First-principles data

compound, symmetry, method, theoretical E_g (direct) [eV]
silver hexafluorotantalate, Fm-3m, HSE06 hybrid DFT, 5.41